DFT results

Calculations on the reaction [C5H4N]* + MoO2Cl2 → Cl* + [C5H4N]MoO2Cl* at a full inhibitor layer of pyridine (bound by pyridine → C5H4N* + ½ H2; 4.7 per nm²), less one molecule per cell, on bare W(110) (1.48 nm² cell, gas at 10 Pa) with transition-state theory on rev-vdW-DF2//r2SCAN+rVV10 (remark: not checked against measurements; from a constrained structure, not a true saddle; the product can fall back, so it assumes a further step that takes 1 s; with estimated vibrations) yield a base-10 logarithm of the per-site net rate in s⁻¹ at 250 °C, assuming no competing reactions of -0.4, a base-10 logarithm of the per-site net rate in s⁻¹ at 400 °C, assuming no competing reactions of -0.3 and a base-10 logarithm of the per-site net rate in s⁻¹ at 550 °C, assuming no competing reactions of -1.0.